DFT results

EAM (force field) predicts that Ti2W5 [Fmmm] (-1.5% biaxial strain in the (001) plane) has a mean atomic volume of 16.0 Å³ per atom.

PET-OMat-S (machine-learned potential) gives Pb5CdSe6 [C2/m] (remark: without LO-TO splitting) a highest optical phonon frequency at Γ of 145 cm^-1.